Computed values

When N on Si's site next to Pt on Si's site in diamond cubic Si (space group Fd-3m) (charge 0, spin 1/2, about C1 symmetry, nucleus: Si with 1 Pt at 2.34 Å and 3 Si at 2.35 to 2.40 Å, 2.34 Å from the atom with the most spin) is calculated with HSE06 (remark: this charge is never the stable one; the isotropic part lacks core polarization), the principal ²⁹Si hyperfine value (smallest in size) is -33.3 MHz, the principal ²⁹Si hyperfine value (middle in size) is -35.3 MHz and the principal ²⁹Si hyperfine value (largest in size) is -55.0 MHz.
When boron at the silicon position paired with magnesium at the silicon position in low quartz (SiO2) (charge -2, spin 1/2, about C1 symmetry, nucleus: Si with 4 O at 1.59 to 1.63 Å, 3.09 Å from the atom with the most spin) is calculated with HSE06 (remark: the isotropic part lacks core polarization), the principal ²⁹Si hyperfine value (smallest in size) is 1.42 MHz, the principal ²⁹Si hyperfine value (middle in size) is 2.73 MHz and the principal ²⁹Si hyperfine value (largest in size) is 3.02 MHz.
When aluminum at the silicon position paired with a nitrogen vacancy defect in beta-Si3N4 (space group P63/m) (charge +1, spin 1/2, on the N site with 3 Si at a mean 1.73 Å, about Cs symmetry, nucleus: Si with 4 N at 1.72 to 1.76 Å, 2.97 Å from the atom with the most spin, mean of 2 alike) is calculated with HSE06 (remark: this charge is never the stable one; the isotropic part lacks core polarization), the principal ²⁹Si hyperfine value (smallest in size) is -6.36 MHz, the principal ²⁹Si hyperfine value (middle in size) is -6.49 MHz and the principal ²⁹Si hyperfine value (largest in size) is -7.79 MHz.
We ran HSE06 on tin at the silicon position in sinoite (Si2N2O) (charge -1, spin 1/2, about C1 symmetry, nucleus: Si with 1 O at 1.62 Å and 3 N at 1.72 to 1.75 Å, 3.02 Å from the atom with the most spin) (remark: this charge is never the stable one; the isotropic part lacks core polarization) and found that its principal ²⁹Si hyperfine value (smallest in size) is 10.3 MHz, its principal ²⁹Si hyperfine value (middle in size) is 12.7 MHz and its principal ²⁹Si hyperfine value (largest in size) is 12.9 MHz.
We ran HSE06 on a carbon vacancy defect paired with a carbon vacancy defect in 3C-SiC (space group F-43m) (3C polytype, charge +1, spin 1/2, about Cs symmetry, nucleus: Si with 3 C at 1.87 to 1.91 Å and 1 Si at 2.63 Å, with the most spin, mean of 2 alike) (remark: the isotropic part lacks core polarization) and found that its principal ²⁹Si hyperfine value (smallest in size) is -190 MHz, its principal ²⁹Si hyperfine value (middle in size) is -192 MHz and its principal ²⁹Si hyperfine value (largest in size) is -281 MHz.
When a native germanium interstitial in zinc blende Si0.5Ge0.5 (an ordered alloy, charge +1, spin 1/2, about Cs symmetry, nucleus: Si with 4 Ge at 2.40 to 2.41 Å, 4.62 Å from the atom with the most spin) is calculated with HSE06 (remark: this charge is never the stable one; the isotropic part lacks core polarization), the principal ²⁹Si hyperfine value (smallest in size) is -65.3 MHz, the principal ²⁹Si hyperfine value (middle in size) is -65.5 MHz and the principal ²⁹Si hyperfine value (largest in size) is -75.0 MHz.
We ran HSE06 on a vacancy of O in HfSiO4 (space group I41/amd) (charge -3, spin 1/2, about Cs symmetry, nucleus: Si with 3 O at 1.77 to 1.78 Å and 1 Hf at 2.53 Å, 2.53 Å from the atom with the most spin) (remark: the state is in doubt; the isotropic part lacks core polarization) and found that its principal ²⁹Si hyperfine value (smallest in size) is 7.33 MHz, its principal ²⁹Si hyperfine value (middle in size) is 56.3 MHz and its principal ²⁹Si hyperfine value (largest in size) is 59.5 MHz.